Calculated properties

We ran transition-state theory on r²SCAN+rVV10 on the reaction Si3H8(g) → Si3H7* + H* (dissociative adsorption) at the two atoms of one dimer (bare Si and bare Si) on clean Si(001) 2×1 (A = 2.36 nm² per surface cell) (remark: this method missed its lab check on barriers; a lower path may exist) and found that its log10 k (s⁻¹) for barrier crossing from the adsorbed state, 800 °C is 10.8 and its log10 k (s⁻¹) for barrier crossing from the adsorbed state, 1000 °C is 10.9.